Calculated properties

NbMoS2Se2, freestanding sheet by WC (remark: doubtful) -> DOS within ~0.4 eV of E_F 0.502 states/eV per atom
PdCuSi4 in R-3m by r²SCAN+rVV10 -> DOS within ~0.4 eV of E_F 0.280 states/eV per atom
LaB4C2 in Amm2 by DFT-r2SCAN (remark: doubtful) -> DOS within ~0.4 eV of E_F 0.198 states/eV per atom
LiScTaS4 in P2/m, Cl at the S position (5-fold site), doped with 6.25% chlorine by DFT-PBEsol -> DOS within ~0.4 eV of E_F 0.251 states/eV per atom
Ti6SeS5 in P-6m2, Te substituting for S (site 2 of 3), 5% Te by DFT-PBEsol (remark: doubtful: the average over energy may be far from the value at the Fermi level itself, and can even change the other way) -> DOS within ~0.4 eV of E_F 0.595 states/eV per atom
Hf2NP in R-3m, C at the N position, doped with 25% carbon by DFT-PBE -> DOS within ~0.4 eV of E_F 0.258 states/eV per atom
ordered W0.75Mo0.25Si2 in Immm by DFT-PBE -> DOS within ~0.4 eV of E_F 0.132 states/eV per atom
bcc In by DFT-PBEsol (remark: doubtful) -> DOS within ~0.4 eV of E_F 0.537 states/eV per atom
rock-salt ZrN in Fm-3m, C at the N position, doped with 25% carbon by DFT-PBEsol -> DOS within ~0.4 eV of E_F 0.287 states/eV per atom
Mo6PtAl in Pm-3 by DFT-PBEsol -> DOS within ~0.4 eV of E_F 0.657 states/eV per atom
face-centered cubic Ir, neutral Ir self-interstitial, 27 atoms per supercell by DFT-PBE -> DOS within ~0.4 eV of E_F 0.953 states/eV per atom
BaSrRu2O6 in Amm2, neutral O self-interstitial, 30 atoms per supercell by DFT-PBEsol -> DOS within ~0.4 eV of E_F 0.560 states/eV per atom